Formula	Symmetry	Case	Theory	Remark	Result
oxygen-vacancy–fluorine complex near the amorphous SiO$_2$/amorphous InGaZnO$_4$ interface (model no. 2)	-	3.2 Å into the amorphous InGaZnO4 from interface 1	DFT-HSE06	one site in one model; includes a wider rearrangement of the stack; not checked against measurements	binding energy (positive if bound) relative to interstitial F 7.0 Å into the amorphous InGaZnO4 (Fermi level at the CBM of amorphous InGaZnO4) 2.69 eV
diffusion of the pair of substitutional As and a vacancy on Si sites along the Σ7 (321)[-111] symmetric tilt grain boundary in diamond-cubic Si	-	charge 0	DFT-r2SCAN	not checked against measurements	migration barrier (along [-111]) 2.82 eV; migration barrier (along [1-45]) 2.82 eV; migration barrier in the easiest direction minus the bulk's 1.68 eV; migration barrier in the easiest direction minus the bulk's, plus the segregation energy -0.76 eV
amorphous InGaZnO$_4$ cooled from the melt at 3 K/ps	-	O atom (bonded to 2 Ga and 2 Zn; 3.07 Å from the defect) at interstitial H (charge -1; as a hydroxyl; nearest metals Zn at 2.5 Å, Zn at 2.6 Å, Ga at 2.7 Å, Zn at 2.8 Å and Ga at 3.2 Å)	DFT-r2SCAN	not checked against measurements; a learned potential made the glass; metals trap two of the electrons, and in HSE06 such forms are almost never as stable as charge +1; includes a lasting rearrangement of the glass; without the cell's charged background, about 0.2 eV higher per unit of positive charge; with the core hole its sign may differ	initial-state O 1s binding-energy shift (relative to its element's mean in the defect-free film) 0.01 eV; initial-state O 1s binding-energy shift (relative to the same atom without the defect) -0.03 eV
bare RuAl(110)	-	surface Ru atom (bonded to 6 Al and 4 Ru, and to Ti of the adsorbate; 0.1 Å below the adsorbate-free surface's top heavy atom) beside intact adsorbed Ti(OMe)4, coverage 1.00 per nm²	RPBE ΔSCF on r2SCAN+rVV10 geometries	its lab check passed, but had no case like this; its calibration, in a metal, may not carry over	core-level Ru 3d5/2 binding energy (from the Fermi level, calibrated to one measured line) 278.84 eV
SiC	P6$_3$mc	Na interstitial at a 1SSF(3,1) on (0001), 4H polytype, Zhdanov numbers counted towards the Si face, charge +1	r2SCAN (VASP)	not checked against measurements; uncertain by about 0.005 eV from the potential step across the fault	segregation energy (on the lowest site in or beside the fault, negative if bound, from the side of the polar fault on which the guest's energy is lower) 0.006 eV
Ru	P6$_3$/mmc	substrate-free layer, 0.94 nm thick, parallel to the (10$\bar{1}$0) plane, 8 atomic layers, both faces Ru-terminated and cut 0.78 Å above the next layer, 300 K, current along [0001]	DFT-r2SCAN	not checked against measurements; magnetic here, unlike the bulk, perhaps spuriously; functionals differ widely on its moments	ballistic conductance per width 13.5 G₀/nm; ballistic conductance per cross-sectional area 1.12 ×10¹⁵ S/m²; ratio to the bulk's ballistic conductance per area 0.664; ratio to the bulk's conductivity (at the same constant relaxation time) 0.382; share of the ballistic conductance in the majority spin channel 57 %
RuF2 + Cl⁺ + 2e⁻ channel in the electron ionization of gas-phase RuF2Cl	-	-	r2SCAN-D4//ωB97X-D3(BJ)	not checked against measurements	thermochemical threshold energy at 0 K 15.78 eV
Mo thermal ALD on Mo(110) with MoO$_2$Cl$_2$ as the precursor and CH$_3$OH as the co-reactant	-	doses: 10 Pa for 2 s then 100 Pa for 10 s, with 5 s purges	a mean-field microkinetic model on rev-vdW-DF2 (worse than guessing on published processes)	this model missed its lab check; saturation is unsure, as dense layers rebuild the surface; no growth of Mo, with solid MoO2 favoured; that may be false, as this functional puts deposition too far uphill	net Mo growth per cycle (200 °C) 0.00 atoms/nm²; net Mo growth per cycle (300 °C) 0.00 atoms/nm²; net Mo growth per cycle (400 °C) 0.00 atoms/nm²
hydrogenated amorphous carbon (a-C:H, 36 at.% H, C$_{96}$H$_{54}$ cell)	-	one Kr atom, at one cell's bottleneck, in a ring of 24 C atoms, centred 1.75 Å from the nearest atom of the undisturbed glass, closest contact Kr to H 2.17 Å	rev-vdW-DF2 on r2SCAN+rVV10 geometries	not checked against measurements; the glass is a bond-switching model	barrier to permeation (highest point of the easiest path through the glass, relative to the free gas) 2.30 eV; barrier to diffusion (highest point of the easiest path through the glass, relative to the lowest site) 2.56 eV
free-standing (011) slab of monoclinic (P21/c) HfO$_2$ with 8 cation layers	-	bare	r2SCAN+rVV10	not checked against measurements; the k-mesh can miss a band edge	ionisation energy (mean of both faces) 6.35 eV; electron affinity (mean of both faces) 1.85 eV; computed band gap (counting any surface states) 4.50 eV
amorphous SiO$_2$ film surface with an areal OH density of 4.1/nm²	-	reaction O-H* + Ru(EtCp)(NC4H4) → O-Ru(NC4H4)* + EtCpH (Ru(EtCp)(NC4H4) = (ethylcyclopentadienyl)(pyrrolyl)ruthenium), 1.45 nm² cell, gas at 10 Pa	transition-state theory on ωB97M-V//r2SCAN+rVV10	r2SCAN+rVV10 missed its lab check on sticking probabilities; a lower path may exist; an upper limit; one patch of a glass that a learned potential made; the adsorbed and transition states count from slightly different forms of the surface; the product can fall back, so it assumes a further step that takes 1 s; the reference surface relaxed to a lower form; the slab has a lower form; with estimated vibrations	log10 of the net rate per site in s⁻¹, ignoring competing reactions (150 °C) -20.4; log10 of the net rate per site in s⁻¹, ignoring competing reactions (250 °C) -14.4; log10 of the net rate per site in s⁻¹, ignoring competing reactions (350 °C) -11.7; log10 of the net rate per site in s⁻¹, ignoring competing reactions (450 °C) -9.8
gas-phase protolysis Pt(MeCp)(CH3)3 + CH3CH(CH3)OH → Pt(CH3CH(CH3)O)(MeCp)(CH3)2 + CH4	-	-	transition-state theory with Eckart tunneling on PW6B95-D3(BJ)//ωB97X-D3(BJ)	the same calculation in ωB97M-V missed its lab check on rates	log10 of the rate constant in cm³ molecule⁻¹ s⁻¹ (100 °C, high-pressure limit) -41.5; log10 of the rate constant in cm³ molecule⁻¹ s⁻¹ (200 °C, high-pressure limit) -36.3; log10 of the rate constant in cm³ molecule⁻¹ s⁻¹ (300 °C, high-pressure limit) -32.8; log10 of the rate constant in cm³ molecule⁻¹ s⁻¹ (400 °C, high-pressure limit) -30.3
the gas-phase dissociation CS2 → CS + S	-	-	B2GP-PLYP-D3(BJ)//ωB97X-D3(BJ)	not checked against measurements	bond dissociation energy at 0 K 4.68 eV
zincblende AlP	-	H atom occupying a P lattice site ($\mathrm{H_{P}}$), charge +2, H relaxed off the site	DFT-PBEsol	-	on-site force constant of H (softest direction) 1.5 eV/Å²; on-site force constant of H (intermediate direction) 1.9 eV/Å²; on-site force constant of H (stiffest direction) 2.9 eV/Å²
the gas-phase reaction SiCl3(CH2CH2CH3) + Si(O)(OSiH3)3 → SiCl3(CH2CH2CH2) + Si(OH)(OSiH3)3	-	second reactant: a molecular model of a non-bridging oxygen, which is an Si-O radical; surface modeled: silica	transition-state theory with Eckart tunneling on ωB97M-V//ωB97X-D3(BJ)	not checked against measurements; overstated, as the saddle lies below the reactants	log10 of the reaction probability per collision (100 °C, high-pressure limit) -5.6; log10 of the reaction probability per collision (200 °C, high-pressure limit) -6.2; log10 of the reaction probability per collision (300 °C, high-pressure limit) -6.5; log10 of the reaction probability per collision (400 °C, high-pressure limit) -6.7
interstitial hydrogen in amorphous indium gallium zinc oxide (In:Ga:Zn = 1:3:2)	-	mean over 4 sites with 2 Zn around the site	DFT-HSE06	a learned potential made the glass; not checked against measurements; in r2SCAN it would probably ionise first at some sites	lowest single-hop barrier (charge -1, H moves among the metals) 0.72 eV
Ni$_3$Si	Pm$\bar{3}$m	one F atom captured by the Ni monovacancy, F next to 1 Si and 2 Ni, including the vacancy's formation, F taken from HF with release of H2, removed Ni referred to the pure element	RPBE on rescaled r2SCAN geometries	not checked against measurements	solution energy (without zero-point energy) 3.92 eV; solution energy (with zero-point energy from r2SCAN) 3.87 eV
adsorbate-free (111) surface of CoSi$_2$ with Si/Co/Si as its top three atomic layers	-	surface Si atom (bonded to 3 Co and 2 Si, and to O of the adsorbate; 0.1 Å below the adsorbate-free surface's top heavy atom) beside intact adsorbed W(CO)6, coverage 0.91 per nm²	r2SCAN+rVV10	partly dissociated, with a bond stretched by over 18%; at best metastable, as a reacted form is lower	shortest bond length Si-Co 2.30 Å; longest bond length Si-Co 2.32 Å; shortest bond length Si-Si 2.58 Å; longest bond length Si-Si 2.61 Å; bond length Si-O (to the adsorbate) 1.75 Å
an O vacancy in a stack of monoclinic HfO2(010) between TiN(001) electrodes with 7.5 more O per nm²	-	1.6 Å from the electrode's outer plane at interface 1, at a site bonded to 1 Hf + 1 Ti, 9.4×10¹³ per cm²	DFT-HSE06	one site in one model; only metastable here; only its sign was checked against measurements	shift of the electron barrier (positive if the effective work function rises) -0.22 eV
aqueous conversion of [GaF3(OH)(H2O)2]⁻ (octahedral, singlet) to [GaF3(OH)]⁻ (tetrahedral, singlet)	-	balanced by liquid water	ωB97M-V/SMD//B3LYP-D4 with no outer waters	not checked against measurements	standard Gibbs energy change at 25 °C -35.0 kJ/mol
α-AlF$_3$	R$\bar{3}$c	N at an interstitial site ($\mathrm{N_{i}}$)	DFT-HSE06	a lower state may be missing; the guest may have taken a host atom's site; a further charge may be stable; the carriers may be the host's own; a charge may not be stable; this method missed its lab check	highest stable charge 3 e
aqueous cleavage of the Si-H bond of Si(BH3⁻)(SiH3)(OH)-H (a cluster model of silicon with boron) by water	-	3 further explicit waters, in pure water, direct path with no adduct	DLPNO-CCSD(T)/CBS//B3LYP-D4 plus ωB97M-V/SMD solvation	this method missed its lab check; the change with temperature is unreliable	log10 of the Eyring rate per bond in s⁻¹ (80 °C, in pure water) -12.8; log10 of the Eyring rate per bond in s⁻¹ (160 °C, in pure water) -9.7
the gas-phase dissociative ionization e⁻ + ZnEt2(NMe3) → ZnEt2 + NMe3⁺ + 2 e⁻	-	-	B2GP-PLYP-D3(BJ)//ωB97X-D3(BJ)	not checked against measurements	thermochemical threshold energy at 0 K 8.16 eV
NiSi$_2$	Fm$\bar{3}$m	substrate-free layer, 1.24 nm thick, parallel to the (111) plane, 12 atomic layers, both faces Si-terminated and cut 0.78 Å above the next Ni layer, with 8 H atoms/nm² adsorbed in an ordered layer on the top face	PBEsol on rescaled r2SCAN geometries	this method missed its lab check on elements' work functions	work function (mean of the top and bottom faces) 4.58 eV
gas-phase dissociation HfCpH2⁺ → HfH2 + Cp⁺	-	-	ωB97M-V//ωB97X-D3(BJ)	not checked against measurements; spin-contaminated	dissociation energy at 0 K 6.75 eV
an O vacancy near the interface of amorphous HfO2 on amorphous In2O3	-	2.6 Å into the amorphous In2O3 from interface 2, total charge +1, reaction: H in the O vacancy → the vacancy + H on a nearby anion	HSE06 + transition-state theory with a kT/h prefactor	one path at one site in one model; may include a change elsewhere in the stack; not checked against measurements	log10 of the zero-point-corrected forward rate per second (at 125 °C) -2.9; log10 of the zero-point-corrected forward rate per second (at 400 °C) 3.8
adsorbed HCl on Al/Ni-terminated NiAl(110)	-	-	RPBE//rev-vdW-DF2	the same calculation in rev-vdW-DF2 missed its lab check	adsorption energy (negative if bound) 0.00 eV
gaseous TeMe(SH)⁻	-	doublet, anion of: methyl(sulfanyl)tellurium	ωB97X-D3(BJ)	-	zero-point energy 1.208 eV; lowest harmonic wavenumber 65 cm-1; highest harmonic wavenumber 3177 cm-1
gallium-doped tetragonal Hf$_{0.5}$Zr$_{0.5}$O$_2$ (space group P42/nmc) with Ga on 6.25% of its cation sites and compensating vacancies on 1.56% of its O sites	-	clamped to the polar phase's (111) plane at -1% biaxial strain, in its own lowest orientation, one quasi-random Hf15Zr15Ga2O63 cell	DFT (LDA)	the same calculation in r2SCAN+rVV10 missed its lab check; the tetragonal cell is distorted, and is tetragonal only on average	mean static permittivity (at fixed strain) 37.5; static permittivity normal to the film (at fixed strain, with its fourfold axis at about 55° to the film's normal) 39.3; lowest principal static permittivity (at fixed strain) 20.1; middle principal static permittivity (at fixed strain) 45.0; highest principal static permittivity (at fixed strain) 47.4
dissociative attachment process e + WCl$_2$Br → Br⁻ + WCl$_2$ in the gas phase	-	-	PBE0-D3(BJ)//ωB97X-D3(BJ)	not checked against measurements; a ground state's spin is unsure	thermochemical threshold energy at 0 K 0.56 eV
thermal atomic layer deposition of CoSi on the Co/Si-terminated (100) surface of CoSi by sequential exposure to Co(acac)2, SiHCl$_3$ and H$_2$	-	doses: 10 Pa for 2 s then 100 Pa for 10 s then 100 Pa for 10 s, with 5 s purges, acac: acetylacetonate	a mean-field microkinetic model on r2SCAN+rVV10//rev-vdW-DF2 (worse than guessing on published processes)	this model missed its lab check; growth from the precursor alone may be false; the model has no sink for the precursor's carbon, so any that stays limits growth; some by-products' volatility is assumed; the precursor may be bound too weakly, as this method favours another spin; the slab's lower magnetic state isn't used; the window has gaps	lowest temperature of the ALD window (scanned from 50 to 400 °C) 325 °C
the gas-phase reaction WF6 + Si(CH3)(OSiH3)3 → W(CH3)F5 + SiF(OSiH3)3	-	second reactant: a molecular model of a methyl; surface modeled: a low-k organosilicate	r2SCAN-D4//ωB97X-D3(BJ)	not checked against measurements	reaction enthalpy at 298 K 33.6 kJ/mol